Calculated properties

We ran HSE06 on interstitial H near the interface of nitrided SiO2 on the polar faces of 4H-SiC (1.0 Å into the 4H-SiC from interface 1, the Si face, (0001), of 4H-SiC against nitrided SiO2, bonded to 1 C + 1 Si at charge +1, bonded to 2 Si at charge -1) (remark: one site in one model; its depth differs with its charge; this method missed its lab check) and found that its spacing of the (q/q−1) and (q+1/q) charge transition levels, U_eff = ε(q/q−1) − ε(q+1/q), at q = 0 is -0.53 eV. We ran ωB97M-V//r2SCAN+rVV10 on the reaction [C2H3O2]* + Ru(acac)2(CO)2 → [C2H3O2]Ru(acac)2(CO)* + CO (Ru(acac)2(CO)2 = bis(acetylacetonato)dicarbonylruthenium) at a full inhibitor layer of acetic acid (bound by AcOH + OH* → C2H3O2* + H2O; 3.4 per nm²) on amorphous SiO2 with 4.1 OH/nm² (lateral cell area: 1.45 nm²) (remark: not checked against measurements; an unconfirmed saddle; crowded by its periodic images; one patch of a glass that a learned potential made; the slab has a lower form) and found that its surface reaction barrier starting from the adsorbed state is 2.11 eV. We ran LDA on tetragonal (P42/nmc) ZrO2 with Y on 12.5% of the cation sites and compensating vacancies on 3.12% of the O sites (clamped to the polar phase's (111) plane at -2% biaxial strain, in its own lowest orientation, one quasi-random Zr28Y4O62 cell) (remark: not checked against measurements) and found that its mean high-frequency relative permittivity is 5.41. We ran RPBE//rev-vdW-DF2 on Si2Cl6* → 2 SiCl3* on Si-terminated NbSi2(10-12) (remark: the path may rise further; only an estimate, as no saddle converged) and found that its apparent activation energy relative to the gas-phase reactant is 1.07 eV. We ran ωB97M(2)//PBE0-D3(BJ) on the gas-phase reaction SiH2(NEt2)2 → SiH3(NEt2) + EtN=CHMe (remark: not checked against measurements) and found that its heat of reaction at 298 K (ΔH, negative if exothermic) is 142.1 kJ mol⁻¹. When the S + Kr system (two neutral atoms in free space) (lowest-lying state found, measured from the free-atom dissociation limit) is calculated with scalar-relativistic ωB97M-V (remark: not checked against measurements), the pair interaction energy at an interatomic distance of 3 Å is 0.089 eV and the pair interaction energy at an interatomic distance of 3.25 Å is 0.011 eV. When a Ru dopant on an Al site (Ru_Al) in zinc-blende aluminium arsenide (Δμi = 0 for all elements, relative to the elemental phases) is calculated with rev-vdW-DF2 with HSE06 band edges (remark: not checked against measurements), the defect formation energy with EF halfway between the VBM and CBM is 3.00 eV and the most stable charge state with the Fermi level at midgap is 1 e. We ran ωB97M-V/C-PCM//B3LYP-D4 with no outer waters on the complex formation step C3H3NS + [In(H2O)6]³⁺ ⇌ [In(C3H3NS)(H2O)5]³⁺ + H2O in aqueous medium (ligand, in any protonation state: thiazole) (remark: the same calculation in ωB97M-V/SMD missed its lab check) and found that its log10 of the complex formation constant at 25 °C is 5.0. We ran r2SCAN+rVV10 on Si0.5Ge0.5(100)-(2×1) with one H per dimer atom, after I substitution of 0.8 H per nm² (lateral cell area of 1.23 nm²) (remark: one random arrangement of the alloy) and found that its back-bond scission count per cell is 0.0. We ran one-shot HSE06 on r2SCAN+rVV10 orbitals and geometries on a freestanding HfO2 membrane with (101) faces and 6 cation layers, derived from the tetragonal P42/nmc polymorph (Miller indices based on a 3.6 × 3.6 × 5.2 Å unit cell, unpassivated, 2 Gd_Hf + 1 V_O per 45 Å² cell, Gd in the surface cation layer) (remark: not checked against measurements; the doped film is only metastable) and found that its E_sol (from bixbyite Gd2O3, releasing m-HfO2) is -0.975 eV per Gd. We ran a collision-limit estimate on ωB97M-V//PBE0-D3(BJ) on the gas-phase reaction Sn(OH)4 → Sn(OH)3 + OH (remark: not checked against measurements) and found that its log10 of an upper bound on the high-pressure rate constant in s⁻¹ at 200 °C is -22.2, its log10 of an upper bound on the high-pressure rate constant in s⁻¹ at 300 °C is -15.2 and its log10 of an upper bound on the high-pressure rate constant in s⁻¹ at 400 °C is -10.3. When wurtzite ZnO [P63mc] is calculated with HSE06 (partly with r2SCAN force constants), the upper frequency limit of the phonon spectrum is 17.5 THz and the longitudinal speed of sound vL averaged over all directions is 6.08 km s⁻¹. When an O atom (bonded to 2 In and 1 Ga at 1.83 to 2.13 Å) in a-InGaZnO4 (cooling rate 270 K/ps) (quenched structure 1, no defects) is calculated with r2SCAN (remark: such values missed their lab check; a learned potential made the glass; the sign means little, as η is near 1), the nuclear quadrupole coupling constant C_Q of ¹⁷O is -4.64 MHz and the asymmetry ηQ of the quadrupole coupling tensor is 0.98. We ran DD-r2SCAN on an Y dopant on a La site (Y_La) in A-lanthanum(III) oxide (global-minimum configuration found for each charge state) (remark: not checked against measurements) and found that its (+1/0) thermodynamic transition level above the valence band edge is 0.89 eV, its d(ET − EV)/dp, +1/0 level is -22 meV/GPa and its pressure coefficient of the (+1/0) transition level relative to the conduction band, as depth below the CBM is 25 meV/GPa. When the etch step *ReF5 + *F → ReF6(g) (the Re is an adatom, and takes F from the terrace) on Re(0001) whose terrace holds 3.8 F atoms per nm² (lateral cell area of 1.05 nm²) is calculated with r2SCAN+rVV10 (remark: not checked against measurements; the open-shell product is less sure), the ΔE_rxn including desorption of the products is 3.69 eV. We ran transition-state theory on HSE06-D3(BJ)//r2SCAN+rVV10 on the reaction In(CH3)3(g) + NH2* → NH(In(CH3)2)* + CH4(g) (exchange with a surface group; the two bonds swap partners) at a surface Al atom on otherwise clean AlN(10-10) surface (neighbouring N site occupied by H, cell area 1.23 nm²) (remark: not checked against measurements; the reference surface relaxed to a lower form; the surface rearranged as it relaxed) and found that its lg(r/s⁻¹) per free surface site, gas → TS, 1 Torr, 1100 °C is 2.3, its lg(r/s⁻¹) per free surface site, gas → TS, 1 Torr, 1350 °C is 2.0, its lg(r/s⁻¹) per free surface site, gas → TS, 1 Torr, 1600 °C is 1.7, its log10 k_ads→TS (k in s⁻¹) at 1100 °C is 6.8, its log10 k_ads→TS (k in s⁻¹) at 1350 °C is 7.8 and its log10 k_ads→TS (k in s⁻¹) at 1600 °C is 8.5. When the W vacancy adjacent to interstitial H (V_W–H_i) in 2H-tungsten(IV) selenide (2H polytype, at the measured lattice, charge -1, C2v symmetry) is calculated with PBEsol (remark: the ground state's spin is unsure; may depend on the cell's size and k-points), the ⟨d(H–W)⟩ over 2 W neighbors of the defect H is 1.872 angstrom. We ran r2SCAN+rVV10 on the reaction O-H* + Ru(tmm)(CO)3 → O-Ru(CO)3(tmm·H)* (Ru(tmm)(CO)3 = tricarbonyl(trimethylenemethane)ruthenium) at a full inhibitor layer of trimethoxy(propyl)silane (bound by Si(nPr)(OMe)3 + H* → SiC5H13O2* + CH4O; 2.3 per nm²), less one molecule per cell, on hydroxylated m-ZrO2(-111) with 4.5 bridging OH/nm² (lateral cell area: 1.33 nm²) (remark: not checked against measurements) and found that its ΔE, separated reactants → adsorbed products is -0.31 eV. When a free-standing (100) film of 6 cation layers cut from polar orthorhombic (Pca21) HfO2 (polar axis c, with 2 NH3 taken up on each face per 25 Å² cell) is calculated with r2SCAN+rVV10 (remark: not checked against measurements; it may have no barrier to the lower form; only metastable), the effective coordination number (ECoN) of cation layer 1, counted from the surface (average of the two surfaces) is 6.5, the effective coordination number (ECoN) of cation layer 2, counted from the surface (average of the two surfaces) is 6.7 and the effective coordination number (ECoN) of cation layer 3, counted from the surface (average of the two surfaces) is 6.8. We ran r2SCAN on a Ga atom (bonded to 5 O; 2.52 Å from the defect) at interstitial H (charge +1; as a hydroxyl; nearest metals Ga at 2.5 Å, Ga at 2.5 Å, Zn at 2.5 Å, Zn at 2.5 Å and Ga at 2.6 Å) in amorphous gallium zinc oxide with an atomic Ga:Zn ratio of 5:1 (remark: such values missed their lab check; a learned potential made the glass; includes a lasting rearrangement of the glass) and found that its ⁷¹Ga quadrupole coupling constant (C_Q) is -23.8 MHz and its asymmetry ηQ of the quadrupole coupling tensor is 0.71. We ran HSE06 on F occupying the oxygen site in amorphous 2:1:3 In-Ga-Zn oxide (where the host O had bonds of 1.89 Å to Zn and 2.05 and 2.12 Å to In, Fermi level at the bottom of the conduction band, with respect to 1/2 F2 and 1/2 O2) (remark: a learned potential made the glass; not checked against measurements; one site in one model; includes a lasting rearrangement of the glass) and found that its ΔEf (charge -1) is 0.36 eV. We ran ωB97M-V//ωB97X-D3(BJ) on the gas-phase dissociation ZnH(OSiMe3)⁻ → ZnH⁻ + OSiMe3 (remark: not checked against measurements) and found that its dissociation energy at 0 K is 3.76 eV. We ran HSE06 ΔSCF on r2SCAN+rVV10 geometries on a surface Al atom (bonded to 5 O; 1.3 Å below the adsorbate-free surface's top heavy atom) beside the adsorbed product of the step OH* + CF3COOH → O2CCF3* + H2O on hydroxylated α-Al2O3(0001), with 15.3 bridging OH per nm² (coverage 0.73 per nm²) (remark: its lab check passed, but had no case like this; the product may have lower forms) and found that its Al 2p3/2 BE shift from the substrate signal is 0.42 eV. We ran LC-ωPBE-D3(BJ)/SMD//B3LYP-D4 with no outer waters and a literature proton hydration energy on the loss of H⁺ from the neutral complex [Hf(HPO4)(OH)2(H2O)3] to give [Hf(HPO4)(OH)3(H2O)2]⁻ in water (ligand, in any protonation state: phosphate) (remark: the same calculation in ωB97M-V/SMD missed its lab check; the method's mean absolute error on like measurements is 4.1 log units) and found that its pKa (25 °C) is 3.8. When CF4 on the Si(100)-(2×1):H surface, one H on every dimer atom (associative (non-dissociative) adsorption at 0.85 nm⁻²) is calculated with r2SCAN+rVV10, the net Bader charge of the adsorbate is -0.03 e and the adsorption-induced change in vacuum level, ΔE_vac is -0.02 eV. When a S dopant on a N site (S_N) in β-trisilicon tetranitride (Wyckoff 2c, CN = 3 (Si), d_avg = 1.73 Å, μi = μi(elemental phase)) is calculated with HSE06 (remark: not checked against measurements), the defect formation energy with EF halfway between the VBM and CBM is 4.04 eV, the most stable charge state with the Fermi level at midgap is 1 e, the ΔEf(q = +1) with the Fermi energy at the VBM is 1.15 eV and the ΔEf(q = -1) with the Fermi energy at the VBM is 8.95 eV. We ran PBE0-D3(BJ) on the gas-phase reaction TaCl5(SMe2) → TaCl5 + Me2S (remark: not checked against measurements) and found that its bond dissociation enthalpy at 298 K is 91.1 kJ mol⁻¹ and its entropy of reaction at 298 K and 1 bar is 162 J/(mol K). When the gas-phase dissociative ionization e⁻ + Zn(OH)(Me-amd) → Zn(Me-amd) + OH⁺ + 2 e⁻ (Me-amd: N,N'-dimethylacetamidinato) is calculated with B2GP-PLYP-D3(BJ)//ωB97X-D3(BJ) (remark: not checked against measurements), the thermochemical onset at 0 K is 17.18 eV. When substitutional Mg at the Ni site 0.5 Å below the Ni/Si-terminated NiSi(111) surface (indices refer to a cell with b < a < c) is calculated with RPBE on rescaled rev-vdW-DF2 geometries (remark: the same calculation in rev-vdW-DF2 missed its lab check on pure metals; a host atom moved far off its site), the Mg-for-Ni substitutional energy E_subst (reference states: pure solid Mg, pure ferromagnetic solid Ni) is 0.35 eV and the seg. energy (ref. like site at depth 4.0 Å, negative favors this site) is -2.07 eV. We ran ωB97X-D3(BJ) on the complex of In(C2H5)F2 with Zn(C2H5)F formed when InF3 and Zn(C2H5)2 exchange ligands in the gas phase (2S+1 = 1) and found that its length of the In–F bond that is cleaved in the reaction is 2.11 angstrom, its Mayer bond order of the In–F bond broken in the reaction is 0.35, its length of the Zn–C bond that is cleaved in the reaction is 4.71 angstrom, its Mayer bond order of the Zn–C bond broken in the reaction is 0.00, its In–C separation for the bond created by the reaction is 2.11 angstrom and its indium-carbon bond order from Mayer analysis for the bond that the reaction forms is 1.06. When SiH2N(C(CH3)(NCH(CH3)2))(CH(CH3)2)* → iPr-amd* + SiH2* on Co(0001) (iPr-amd: N,N'-diisopropylacetamidinate) is calculated with r2SCAN+rVV10//rev-vdW-DF2 (remark: not checked against measurements), the ΔrE for separately adsorbed species is -0.04 eV. When the gas-phase reaction of Pt(CH3)2 with CH4 giving the oxidative-addition product PtH(CH3)3 is calculated with ωB97X-D3(BJ) (remark: a species has a lower, rearranged form), the ΔS_rxn at 298 K and 1 bar is -131.2 J/(mol K) and the zero-point energy difference (products minus reactants) is 0.8 kJ mol⁻¹.